We ran HSE06 hybrid DFT on brucite-type FeH2O2 and found that its calculated band gap is 2.9 eV.